{"formula": "m-ZrO2", "case": "pair made of a N-for-O substitution and a H interstitial defect, charge +1, spin 1/2, on the O site with 3 Zr at a mean 2.09 Å, about C1 symmetry, nucleus: Zr with 6 O at 2.10 to 2.22 Å, 1 N at 2.22 Å and 1 H at 2.38 Å, 2.22 Å from the atom with the most spin", "xc": "r2SCAN on HSE06 geometries", "remark": "this charge is never the stable one; the sign means little, as η is near 1", "⁹¹Zr quadrupole coupling constant CQ [MHz]": 14.7}